According to transition-state theory with Eckart tunneling on ωB97M-V//ωB97X-D3(BJ), the metathesis reaction TaH(CH3O)4 + SiH4 → TaH2(CH3O)3 + SiH3OCH3 in the gas phase (remark: not checked against measurements) has a base-10 logarithm of the limiting high-pressure rate constant k∞ in cm³ molecule⁻¹ s⁻¹ at 100 °C of -19.5, a base-10 logarithm of the limiting high-pressure rate constant k∞ in cm³ molecule⁻¹ s⁻¹ at 200 °C of -18.4, a base-10 logarithm of the limiting high-pressure rate constant k∞ in cm³ molecule⁻¹ s⁻¹ at 300 °C of -17.6 and a base-10 logarithm of the limiting high-pressure rate constant k∞ in cm³ molecule⁻¹ s⁻¹ at 400 °C of -17.0.

At the transition-state theory with Eckart tunneling on PW6B95-D3(BJ)//ωB97X-D3(BJ) (ωB97X-V for some structures) level, the gas-phase reaction MoO2(acac)2 + cyclo[NHSiH2NHSiH2] → MoO2(cyclo[NSiH2NHSiH2])(acac) + Hacac (second reactant: a molecular model of a silazane ring of two Si; surface modeled: silicon nitride; Hacac: acetylacetone (enol), acac: acetylacetonate) (remark: not checked against measurements; a structure keeps a stray imaginary mode) shows a base-10 logarithm of the limiting high-pressure rate constant k∞ in cm³ molecule⁻¹ s⁻¹ at 100 °C of -17.8, a base-10 logarithm of the limiting high-pressure rate constant k∞ in cm³ molecule⁻¹ s⁻¹ at 200 °C of -17.3, a base-10 logarithm of the limiting high-pressure rate constant k∞ in cm³ molecule⁻¹ s⁻¹ at 300 °C of -17.0 and a base-10 logarithm of the limiting high-pressure rate constant k∞ in cm³ molecule⁻¹ s⁻¹ at 400 °C of -16.8.

At the transition-state theory with Eckart tunneling on PBE0-D3(BJ)//ωB97X-D3(BJ) level, the gas-phase oxidative addition IrH(CO)3 + CH3CH2I → IrH(C2H5)I(CO)3 (remark: the same calculation in ωB97M-V missed its lab check on rates; may be far slower at low pressure; backside and radical paths weren't searched) shows a base-10 logarithm of the limiting high-pressure rate constant k∞ in cm³ molecule⁻¹ s⁻¹ at 100 °C of -29.1, a base-10 logarithm of the limiting high-pressure rate constant k∞ in cm³ molecule⁻¹ s⁻¹ at 200 °C of -26.2, a base-10 logarithm of the limiting high-pressure rate constant k∞ in cm³ molecule⁻¹ s⁻¹ at 300 °C of -24.3 and a base-10 logarithm of the limiting high-pressure rate constant k∞ in cm³ molecule⁻¹ s⁻¹ at 400 °C of -23.0.

At the transition-state theory with Eckart tunneling on PW6B95-D3(BJ)//ωB97X-D3(BJ) level, the gas-phase reaction Hf(CH3)2Cp2 + Si(NH2)4 → Hf(CH3)2(NH2)Cp + Si(NH2)3(cyclo[CHCHCHCHCH]) (second reactant: a molecular model of an amino group; surface modeled: silicon nitride) (remark: not checked against measurements; another of the model's groups binds in the highest saddle, which may lie too low; a lower saddle may exist) shows a base-10 logarithm of the limiting high-pressure rate constant k∞ in cm³ molecule⁻¹ s⁻¹ at 100 °C of -35.0, a base-10 logarithm of the limiting high-pressure rate constant k∞ in cm³ molecule⁻¹ s⁻¹ at 200 °C of -31.0, a base-10 logarithm of the limiting high-pressure rate constant k∞ in cm³ molecule⁻¹ s⁻¹ at 300 °C of -28.5 and a base-10 logarithm of the limiting high-pressure rate constant k∞ in cm³ molecule⁻¹ s⁻¹ at 400 °C of -26.7.

At the transition-state theory with Eckart tunneling on PBE0-D3(BJ)//ωB97X-D3(BJ) level, the gas-phase formation of Sn(CH3O)3(CH3) and CH4 from Sn(CH3O)2(CH3)2 and CH3OH by protonolysis (remark: the same calculation in ωB97M-V missed its lab check on rates) shows a base-10 logarithm of the limiting high-pressure rate constant k∞ in cm³ molecule⁻¹ s⁻¹ at 100 °C of -30.7, a base-10 logarithm of the limiting high-pressure rate constant k∞ in cm³ molecule⁻¹ s⁻¹ at 200 °C of -27.4, a base-10 logarithm of the limiting high-pressure rate constant k∞ in cm³ molecule⁻¹ s⁻¹ at 300 °C of -25.2 and a base-10 logarithm of the limiting high-pressure rate constant k∞ in cm³ molecule⁻¹ s⁻¹ at 400 °C of -23.6.

At the transition-state theory with Eckart tunneling on r2SCAN-D4//ωB97X-D3(BJ) level, the gas-phase protolysis SiH3N(CH3)2 + (CH3)3CNH2 → SiH3NHC(CH3)3 + HN(CH3)2 (remark: the same calculation in ωB97M-V missed its lab check on rates) shows a base-10 logarithm of the limiting high-pressure rate constant k∞ in cm³ molecule⁻¹ s⁻¹ at 100 °C of -28.5, a base-10 logarithm of the limiting high-pressure rate constant k∞ in cm³ molecule⁻¹ s⁻¹ at 200 °C of -25.9, a base-10 logarithm of the limiting high-pressure rate constant k∞ in cm³ molecule⁻¹ s⁻¹ at 300 °C of -24.2 and a base-10 logarithm of the limiting high-pressure rate constant k∞ in cm³ molecule⁻¹ s⁻¹ at 400 °C of -22.9.

According to transition-state theory with Eckart tunneling on PW6B95-D3(BJ)//ωB97X-D3(BJ), the metathesis reaction MoOCl4 + In(CH3)3 → MoO(CH3)Cl3 + In(CH3)2Cl in the gas phase (remark: not checked against measurements; part of the path wasn't followed, so the barrier may be higher; overstated, as the saddle lies below the reactants) has a base-10 logarithm of the limiting high-pressure rate constant k∞ in cm³ molecule⁻¹ s⁻¹ at 100 °C of -13.8, a base-10 logarithm of the limiting high-pressure rate constant k∞ in cm³ molecule⁻¹ s⁻¹ at 200 °C of -14.3, a base-10 logarithm of the limiting high-pressure rate constant k∞ in cm³ molecule⁻¹ s⁻¹ at 300 °C of -14.6 and a base-10 logarithm of the limiting high-pressure rate constant k∞ in cm³ molecule⁻¹ s⁻¹ at 400 °C of -14.7.

According to transition-state theory with Eckart tunneling on CCSD(T)//ωB97X-D3(BJ), the metathesis reaction Al(CH3)2Cl + BCl3 → Al(CH3)Cl2 + BCl2CH3 in the gas phase (remark: not checked against measurements) has a base-10 logarithm of the limiting high-pressure rate constant k∞ in cm³ molecule⁻¹ s⁻¹ at 100 °C of -17.8, a base-10 logarithm of the limiting high-pressure rate constant k∞ in cm³ molecule⁻¹ s⁻¹ at 200 °C of -17.2, a base-10 logarithm of the limiting high-pressure rate constant k∞ in cm³ molecule⁻¹ s⁻¹ at 300 °C of -16.7 and a base-10 logarithm of the limiting high-pressure rate constant k∞ in cm³ molecule⁻¹ s⁻¹ at 400 °C of -16.4.

At the transition-state theory with Eckart tunneling on r2SCAN-D4//ωB97X-D3(BJ) level, the gas-phase formation of Hf(NH2)4 and CH3OH from Hf(CH3O)(NH2)3 and NH3 by protonolysis (remark: the same calculation in ωB97M-V missed its lab check on rates) shows a base-10 logarithm of the limiting high-pressure rate constant k∞ in cm³ molecule⁻¹ s⁻¹ at 100 °C of -19.7, a base-10 logarithm of the limiting high-pressure rate constant k∞ in cm³ molecule⁻¹ s⁻¹ at 200 °C of -17.6, a base-10 logarithm of the limiting high-pressure rate constant k∞ in cm³ molecule⁻¹ s⁻¹ at 300 °C of -16.7 and a base-10 logarithm of the limiting high-pressure rate constant k∞ in cm³ molecule⁻¹ s⁻¹ at 400 °C of -16.1.

At the transition-state theory with Eckart tunneling on ωB97M-V//ωB97X-D3(BJ) level, the gas-phase protolysis Pt(acac)2 + H2O2 → Pt(acac)(OOH) + Hacac (Hacac: acetylacetone (enol), acac: acetylacetonate) (remark: this method missed its lab check on rates; in ωB97M-V at 300 °C it's limited by the products' separation, so only an upper bound; part of the path wasn't followed, so the barrier may be higher; a far lower saddle may exist; a second search found a slower path, over a saddle) shows a base-10 logarithm of the limiting high-pressure rate constant k∞ in cm³ molecule⁻¹ s⁻¹ at 100 °C of -25.3, a base-10 logarithm of the limiting high-pressure rate constant k∞ in cm³ molecule⁻¹ s⁻¹ at 200 °C of -21.4, a base-10 logarithm of the limiting high-pressure rate constant k∞ in cm³ molecule⁻¹ s⁻¹ at 300 °C of -18.9 and a base-10 logarithm of the limiting high-pressure rate constant k∞ in cm³ molecule⁻¹ s⁻¹ at 400 °C of -17.4.

According to transition-state theory with Eckart tunneling on PBE0-D3(BJ)//ωB97X-D3(BJ), the reaction of Ti(N(CH3)2)4 with SiH(CH3)3 in the gas phase to give TiH(N(CH3)2)3 and Si(CH3)3(N(CH3)2) (remark: not checked against measurements; a lower saddle may exist) has a base-10 logarithm of the limiting high-pressure rate constant k∞ in cm³ molecule⁻¹ s⁻¹ at 100 °C of -26.9, a base-10 logarithm of the limiting high-pressure rate constant k∞ in cm³ molecule⁻¹ s⁻¹ at 200 °C of -24.7, a base-10 logarithm of the limiting high-pressure rate constant k∞ in cm³ molecule⁻¹ s⁻¹ at 300 °C of -23.3 and a base-10 logarithm of the limiting high-pressure rate constant k∞ in cm³ molecule⁻¹ s⁻¹ at 400 °C of -22.3.

According to transition-state theory with Eckart tunneling on PW6B95-D3(BJ)//ωB97X-D3(BJ), the gas-phase protolysis Al(CH3CH(CH3)O)(CH3)(OH) + H2O → Al(CH3CH(CH3)O)(OH)2 + CH4 (remark: the same calculation in ωB97M-V missed its lab check on rates) has a base-10 logarithm of the limiting high-pressure rate constant k∞ in cm³ molecule⁻¹ s⁻¹ at 100 °C of -14.1, a base-10 logarithm of the limiting high-pressure rate constant k∞ in cm³ molecule⁻¹ s⁻¹ at 200 °C of -14.0, a base-10 logarithm of the limiting high-pressure rate constant k∞ in cm³ molecule⁻¹ s⁻¹ at 300 °C of -13.9 and a base-10 logarithm of the limiting high-pressure rate constant k∞ in cm³ molecule⁻¹ s⁻¹ at 400 °C of -13.8.

At the transition-state theory with Eckart tunneling on r2SCAN-D4//ωB97X-D3(BJ) level, the gas-phase silylation VCl4 + Si2Cl6 → V(SiCl3)Cl3 + SiCl4 (remark: not checked against measurements) shows a base-10 logarithm of the limiting high-pressure rate constant k∞ in cm³ molecule⁻¹ s⁻¹ at 100 °C of -46.6, a base-10 logarithm of the limiting high-pressure rate constant k∞ in cm³ molecule⁻¹ s⁻¹ at 200 °C of -39.9, a base-10 logarithm of the limiting high-pressure rate constant k∞ in cm³ molecule⁻¹ s⁻¹ at 300 °C of -35.6 and a base-10 logarithm of the limiting high-pressure rate constant k∞ in cm³ molecule⁻¹ s⁻¹ at 400 °C of -32.5.

At the transition-state theory with Eckart tunneling on PW6B95-D3(BJ)//ωB97X-D3(BJ) level, the gas-phase formation of Sn(CH3)2Cl2 and CH4 from Sn(CH3)3Cl and HCl by protonolysis (remark: the same calculation in ωB97M-V missed its lab check on rates) shows a base-10 logarithm of the limiting high-pressure rate constant k∞ in cm³ molecule⁻¹ s⁻¹ at 100 °C of -24.4, a base-10 logarithm of the limiting high-pressure rate constant k∞ in cm³ molecule⁻¹ s⁻¹ at 200 °C of -22.1, a base-10 logarithm of the limiting high-pressure rate constant k∞ in cm³ molecule⁻¹ s⁻¹ at 300 °C of -20.6 and a base-10 logarithm of the limiting high-pressure rate constant k∞ in cm³ molecule⁻¹ s⁻¹ at 400 °C of -19.4.

At the transition-state theory with Eckart tunneling on CCSD(T)//ωB97X-D3(BJ) level, the gas-phase formation of ZrCl2F2 and HCl from ZrCl3F and HF by protonolysis (remark: the same calculation in ωB97M-V missed its lab check on rates; its basis overbinds saddles with such heavy atoms, so the barrier is probably too low) shows a base-10 logarithm of the limiting high-pressure rate constant k∞ in cm³ molecule⁻¹ s⁻¹ at 100 °C of -13.5, a base-10 logarithm of the limiting high-pressure rate constant k∞ in cm³ molecule⁻¹ s⁻¹ at 200 °C of -13.4, a base-10 logarithm of the limiting high-pressure rate constant k∞ in cm³ molecule⁻¹ s⁻¹ at 300 °C of -13.3 and a base-10 logarithm of the limiting high-pressure rate constant k∞ in cm³ molecule⁻¹ s⁻¹ at 400 °C of -13.2.

According to transition-state theory with Eckart tunneling on PBE0-D3(BJ)//ωB97X-D3(BJ), the formation of Hf(N(CH3)2)3(SiHCl2) and HN(CH3)2 from Hf(N(CH3)2)4 and SiH2Cl2 in the gas phase (remark: not checked against measurements; part of the path wasn't followed, so the barrier may be higher) has a base-10 logarithm of the limiting high-pressure rate constant k∞ in cm³ molecule⁻¹ s⁻¹ at 100 °C of -22.7, a base-10 logarithm of the limiting high-pressure rate constant k∞ in cm³ molecule⁻¹ s⁻¹ at 200 °C of -21.2, a base-10 logarithm of the limiting high-pressure rate constant k∞ in cm³ molecule⁻¹ s⁻¹ at 300 °C of -20.2 and a base-10 logarithm of the limiting high-pressure rate constant k∞ in cm³ molecule⁻¹ s⁻¹ at 400 °C of -19.5.

At the transition-state theory with Eckart tunneling on ωB97M-V//ωB97X-D3(BJ) level, the bimolecular gas-phase abstraction step F + Hf(CH3O)4 → Hf(CH3O)3(HCHO) + HF (remark: not checked against measurements; in ωB97M-V at 300 °C it's limited by collisions, so only an upper bound; overstated, as the saddle lies below the reactants) shows a base-10 logarithm of the limiting high-pressure rate constant k∞ in cm³ molecule⁻¹ s⁻¹ at 100 °C of -9.3, a base-10 logarithm of the limiting high-pressure rate constant k∞ in cm³ molecule⁻¹ s⁻¹ at 200 °C of -9.2, a base-10 logarithm of the limiting high-pressure rate constant k∞ in cm³ molecule⁻¹ s⁻¹ at 300 °C of -9.2 and a base-10 logarithm of the limiting high-pressure rate constant k∞ in cm³ molecule⁻¹ s⁻¹ at 400 °C of -9.2.

According to transition-state theory with Eckart tunneling on PW6B95-D3(BJ)//ωB97X-D3(BJ), the gas-phase oxidative addition Ir(Me-amd)(CO)2 + SiH2Cl2 → Ir(Me-amd)(SiH2Cl)Cl(CO)2 (Me-amd: N,N'-dimethylacetamidinate) (remark: the same calculation in ωB97M-V missed its lab check on rates; may be far slower at low pressure) has a base-10 logarithm of the limiting high-pressure rate constant k∞ in cm³ molecule⁻¹ s⁻¹ at 100 °C of -25.8, a base-10 logarithm of the limiting high-pressure rate constant k∞ in cm³ molecule⁻¹ s⁻¹ at 200 °C of -23.7, a base-10 logarithm of the limiting high-pressure rate constant k∞ in cm³ molecule⁻¹ s⁻¹ at 300 °C of -22.3 and a base-10 logarithm of the limiting high-pressure rate constant k∞ in cm³ molecule⁻¹ s⁻¹ at 400 °C of -21.2.